crystal	space group	functional	one-dimensional rms displacement of Sm atoms at 0 K [angstrom]	one-dimensional rms displacement of P atoms at 0 K [angstrom]	one-dimensional rms displacement of S atoms at 0 K [angstrom]
SmPS4	I41/acd	DFT (r2SCAN)	0.038	0.047	0.055